DFT results

La2S2Po (space group P-3m1), bismuth substituting for polonium, substituted fraction x = 1/6 / TASK / net spin moment of the cell: 1.01 μB / largest spin moment on one atom: 0.334 μB
(001)-oriented NiHf2C surface (space group Cmcm), d_slab = 8.4 Å / HSE06 / work function: 3.60 eV